DFT results

transition-state theory on r²SCAN+rVV10 predicts that tricarbonyl(trimethylenemethane)ruthenium adsorbed on a full inhibitor layer of 2,2,6,6-tetramethyl-3,5-heptanedione (enol) (bound by Hthd → C11H19O2* + ½ H2; 1.3 per nm²) on clean Cu(111) (1.48 nm² slab cell, gas phase at 10 Pa) (remark: not checked against measurements; the inhibitors move aside, over an unknown barrier; with estimated vibrations) has a log10 of the equilibrium fractional coverage by the intact molecule at 250 °C, ignoring reactions of -6.7.

transition-state theory on optB88-vdW//r²SCAN+rVV10 gives MoF6 adsorbed on a full inhibitor layer of acetic acid (bound by AcOH + OH* → C2H3O2* + H2O; 3.4 per nm²) on amorphous SiO2 with 4.1 OH per nm² (1.45 nm² cell, gas at 10 Pa) (remark: not checked against measurements; one patch of a glass that a learned potential made; the slab has a lower form; with estimated vibrations) a log10 of the equilibrium fractional coverage by the intact molecule at 400 °C, ignoring reactions of -11.6.

transition-state theory on optB88-vdW//r²SCAN+rVV10 gives diethylzinc adsorbed on a-Al2O3 (7.2 OH/nm²) (1.11 nm² slab cell, gas phase at 10 Pa) (remark: not checked against measurements; one patch of a glass that a learned potential made; the slab has a lower form) a log10 of the equilibrium fractional coverage by the intact molecule at 250 °C, ignoring reactions of -3.3.

transition-state theory on r²SCAN+rVV10 predicts that MoCl5 adsorbed on a full inhibitor layer of (dimethylamino)trimethylsilane (bound by SiMe3(NMe2) → SiC5H14N* + ½ H2; 2.0 per nm²), less one molecule per cell, on bare W(110) (1.48 nm² cell, gas at 10 Pa) (remark: not checked against measurements; with estimated vibrations) has a log10 of the equilibrium fractional coverage by the intact molecule at 400 °C, ignoring reactions of 0.0.

transition-state theory on r²SCAN+rVV10 predicts that HfCl4 adsorbed on a full inhibitor layer of bis(dimethylamino)dimethylsilane (bound by SiMe2(NMe2)2 → SiC6H17N2* + ½ H2; 2.0 per nm²), less one molecule per cell, on bare Mo(110) (1.54 nm² cell, gas at 10 Pa) (remark: not checked against measurements; with estimated vibrations) has a log10 of the equilibrium fractional coverage by the intact molecule at 250 °C, ignoring reactions of 0.0.

transition-state theory on optB88-vdW//r²SCAN+rVV10 gives bis(cyclopentadienyl)dimethylhafnium adsorbed on clean Ru(0001) (1.01 nm² slab cell, gas phase at 10 Pa) (remark: not checked against measurements) a log10 of the equilibrium fractional coverage by the intact molecule at 250 °C, ignoring reactions of -0.1.

transition-state theory on optB88-vdW//r²SCAN+rVV10 predicts that aniline adsorbed on a-HfO2 (6.7 OH/nm²) (1.19 nm² slab cell, gas phase at 10 Pa) (remark: not checked against measurements; one patch of a glass that a learned potential made) has a log10 of the equilibrium fractional coverage by the intact molecule at 250 °C, ignoring reactions of -1.4.

transition-state theory on r²SCAN+rVV10 gives MoO2Br2 adsorbed on a full inhibitor layer of acetic acid (bound by AcOH + NH2* → C2H3O2* + NH3; 4.3 per nm²) on non-crystalline Si3N4 with 4.3 surface NH2 and 4.3 surface NH per square nanometer (1.16 nm² slab cell, gas phase at 10 Pa) (remark: not checked against measurements; one patch of a glass that a learned potential made; the slab has a lower form; with estimated vibrations) a log10 of the equilibrium fractional coverage by the intact molecule at 400 °C, ignoring reactions of -6.2.

transition-state theory on r²SCAN+rVV10 gives tricarbonyl(2,3-dimethylbutadiene)ruthenium adsorbed on a full inhibitor layer of pyridine (bound by pyridine → C5H4N* + ½ H2; 4.5 per nm²), less one molecule per cell, on clean TiN(100) surface (1.78 nm² slab cell, gas phase at 10 Pa) (remark: not checked against measurements; its electronic state is in doubt; with estimated vibrations) a log10 of the equilibrium fractional coverage by the intact molecule at 250 °C, ignoring reactions of -10.6.

transition-state theory on HSE06-D3(BJ)//r²SCAN+rVV10 gives BCl3 adsorbed on Si(100)-(2×1) with two H per dimer, one on each dimer atom (1.18 nm² slab cell, gas phase at 10 Pa) (remark: not checked against measurements) a log10 of the equilibrium fractional coverage by the intact molecule at 250 °C, ignoring reactions of -8.6.

transition-state theory on optB88-vdW//r²SCAN+rVV10 predicts that tricarbonyl(2,3-dimethylbutadiene)ruthenium adsorbed on clean Co(0001) (0.84 nm² slab cell, gas phase at 10 Pa) (remark: not checked against measurements) has a log10 of the equilibrium fractional coverage by the intact molecule at 250 °C, ignoring reactions of 0.0.